DFT results

titanium tantalum niobium carbide (TiTa2NbC4) (Cm), +1.5% (010) biaxial strain by SevenNet-l3i5 (machine-learned potential) -> energy relative to the unstrained structure 8.545 meV per atom, mean biaxial stress (tension positive) 8.103 GPa
yttrium scandium nitride (Y2Sc3N5) (C2/m), -1.5% (001) biaxial strain by PBE -> energy relative to the unstrained structure 7.899 meV per atom, mean biaxial stress (tension positive) -6.425 GPa
NbPSe (Immm), [010] axis strained uniaxially by +2% by PET-MAD-S 1.6 (machine-learned potential) -> energy relative to the unstrained structure 2.793 meV per atom, σ (uniaxial, tension positive) 2.154 GPa
AlBNAs (R3m), -1.5% (0001) biaxial strain by PBE -> energy relative to the unstrained structure 6.872 meV per atom, mean biaxial stress (tension positive) -6.000 GPa
cobalt zirconium silicide (Co2ZrSi2) (I4/mmm), +3% biaxial (001) strain at constant perpendicular cell length by r2SCAN (remark: doubtful: it includes the strain energy of another functional's geometry) -> energy relative to the unstrained structure 22.29 meV per atom
lanthanum lead sulfide (La2PbS4) (I-42d), [110] axis strained by +3%, remaining dimensions unchanged by PBE -> energy relative to the unstrained structure 4.710 meV per atom, σ (uniaxial, tension positive) 1.898 GPa
yttrium gallium aluminum nitride (YGa2AlN4) (Pm), +1.6% (001) biaxial strain by PBEsol -> energy relative to the unstrained structure 4.657 meV per atom, mean biaxial stress (tension positive) 3.947 GPa
HfSn2SSe5, two-dimensional (2D) nanosheet, +0.75% in-plane biaxial strain by MACE-MPA-0 (machine-learned potential) -> energy relative to the unstrained structure 1.076 meV per atom, mean in-plane 2D stress (positive = tensile) 0.527 N/m